{"formula": "CaIr2SiGe", "sg": "I4mm", "case": "neutral Ir vacancy, 25-atom cell, from the pure elements", "xc": "MS1", "remark": "doubtful: it includes the strain energy of another functional's geometry", "energy of formation [eV]": 1.95}
{"formula": "tetragonal SrScPt2Zn", "sg": "No. 119", "case": "neutral oxygen interstitial, supercell size: 25 atoms, reference: pure elements", "xc": "DFT (r2SCAN)", "energy of formation [eV]": -3.21}
{"formula": "orthorhombic ordered Cd0.375Zn0.625Se", "sg": "No. 25", "case": "neutral cadmium-on-zinc antisite defect (site 1 of 5), supercell size: 32 atoms, reference: pure elements", "xc": "DFT (PBEsol)", "energy of formation [eV]": 0.24}
{"formula": "TiFePt2", "sg": "P4/mmm", "case": "Ru substituting for Fe, 1 in 8", "xc": "MACE-MPA-0 (machine-learned potential)", "substitution energy E_sub [eV]": -0.06}
{"formula": "YbZn2As2", "sg": "P-3m1", "case": "(11-20) surface, 4.1 Å film", "xc": "hybrid DFT (HSE06)", "calculated minimum vertical band gap [eV]": 1.841}
{"formula": "cubic MoPd12", "sg": "No. 204", "xc": "MEAM (force field)", "arithmetic mean of the Voigt and Reuss shear moduli [GPa]": 45.51, "Young's modulus (Voigt–Reuss–Hill average) [GPa]": 125.8, "C11 [GPa]": 262.8, "C12 [GPa]": 136.0, "C44 [GPa]": 36.36, "VRH Poisson's ratio": 0.382}
{"formula": "tetragonal MgHg2Zn2Te5", "sg": "No. 119", "xc": "hybrid DFT (HSE06)", "cell parameter a [Å]": 4.506, "c-axis lattice parameter [Å]": 31.96, "mass per unit volume [g/cm^3]": 6.114, "average nearest-neighbour interatomic distance [Å]": 2.738, "minimum interatomic distance [Å]": 2.685}
{"formula": "τ-MnAl", "sg": "No. 123", "case": "vanadium replacing aluminum, 1/16 substitution", "xc": "DFT (r2SCAN)", "remark": "doubtful", "substitution energy E_sub [eV]": 0.17}